Calculated properties

We ran DFT (PBE) on orthorhombic SrRuO$_{3}$ [Imma] (+0.75% (001) biaxial strain) and found that its net magnetization is 0.39 μB per atom. When unstrained SrRuO3 (GdFeO3-type orthorhombic perovskite, Pnma) is measured, the saturation moment per atom is 0.32 μB (approximate).
When L21 VCo$_{2}$Sn is calculated with WC, the net magnetization is 0.74 μB per atom. In the lab, VCo2Sn (Fm-3m) shows a saturation moment per atom of 0.3 μB (L2_1).
We ran DFT (PBEsol) on orthorhombic LaCoO$_{3}$ [Imma] (-4.5% (010) biaxial strain) and found that its net magnetization is 0.19 μB per atom. In the lab, LaCoO3 (phase not stated) shows a saturation moment per atom of 0.14 μB (epitaxial film under tensile strain).
We ran DFT (PBEsol) on L12-ordered Fe$_{3}$Pt and found that its net magnetization is 2.09 μB per atom. As measured, it has a saturation moment per atom of 2.2 μB (Cu3Au (L1_2) type, ordered, extrapolated to 0 K, magnetization).
We ran mBJ on CaMnO3 [Pm-3m] (at 2.5 GPa) and found that its net magnetization is 0.00 μB per atom.
We ran DFT (PBEsol) on rutile VO$_{2}$ [P4$_{2}$/mnm] (+1% (001) biaxial strain) and found that its net magnetization is 0.33 μB per atom.
When MnFeNi2 [C2/m] is calculated with DFT (PBEsol) (remark: not the ground state), the net magnetization is 1.35 μB per atom.
When hexagonal NiPt [P$\bar{6}$m2] (+2.4% axial strain in the [0001] direction) is calculated with r2SCAN meta-GGA, the net magnetization is 0.57 μB per atom. Experiment gives unstrained NiPt (disordered, Fm-3m) a saturation moment per atom of 0.25 μB (disordered, vibrating sample magnetometer).
We ran DFT (PBEsol) on orthorhombic MnCoPd$_{3}$Ni$_{3}$ [Pmm2] and found that its net magnetization is 1.10 μB per atom.
When cubic TiCo [Pm$\bar{3}$m] is calculated with TPSS (remark: not the ground state; doubtful), the net magnetization is 0.44 μB per atom.
When hexagonal Fe$_{6}$GaBi [P$\bar{6}$m2] (antiferromagnetic order between adjacent (0001) planes) is calculated with r2SCAN meta-GGA, the net magnetization is 0.03 μB per atom.
When tetragonal Pb$_{2}$FeNbO$_{6}$ [P4/mmm] (+1.6% axial strain in the [001] direction) is calculated with DFT (PBEsol), the net magnetization is 0.37 μB per atom.
When hexagonal CrTiN$_{2}$ [P6$_{3}$/mmc] (fixed CrMoN$_{2}$ cell) is calculated with DFT (PBEsol), the net magnetization is 0.11 μB per atom.
When cubic NaMnF$_{3}$ [Pm$\bar{3}$m] is calculated with r2SCAN meta-GGA (remark: not the ground state), the net magnetization is 1.00 μB per atom.
We ran DFT (PBEsol) on MnNiB2P2 [Pm] (-2.4% biaxial strain in the (010) plane) and found that its net magnetization is 0.30 μB per atom.
When orthorhombic Mn$_{3}$Fe$_{5}$ [Cmm2] (shear strain of +6.75% between the [100] and [001] directions) is calculated with DFT-LDA, the net magnetization is 1.50 μB per atom.
When brezinaite (Cr$_{3}$S$_{4}$) is calculated with HSE06 hybrid DFT (remark: not the ground state), the net magnetization is 1.43 μB per atom.
We ran r2SCAN meta-GGA on tetragonal Sr$_{2}$TiRuO$_{6}$ [P4/mmm] (fixed Ba$_{2}$TiRuO$_{6}$ cell) and found that its net magnetization is 0.20 μB per atom.
When orthorhombic NaCr$_{2}$Pd$_{3}$ [Imma] is calculated with DFT (PBE), the net magnetization is 0.00 μB per atom.
We ran WC on tetragonal Ca$_{2}$TiCrO$_{6}$ [P4/mmm] and found that its net magnetization is 0.20 μB per atom.
When cubic MnFe$_{3}$N [Pm$\bar{3}$m] (-1% axial strain in the [110] direction) is calculated with revPBE, the net magnetization is 1.95 μB per atom.
When orthorhombic Ni$_{3}$SnTeO$_{8}$ [Fdd2] is calculated with PBE+U, the net magnetization is 0.15 μB per atom.
When rhombohedral CoNi$_{2}$Cu$_{2}$ [R3m] is calculated with r2SCAN meta-GGA, the net magnetization is 0.58 μB per atom.
When a sheet of NiO is calculated with DFT-LDA, the net magnetization is 0.45 μB per atom.